formula	case	functional	max. bond angle Cl-Nb-O [deg]
gaseous NbCl5(OMe2)⁺	doublet, cation of: pentachloro(dimethyl ether)niobium	ωB97X-D3(BJ)	174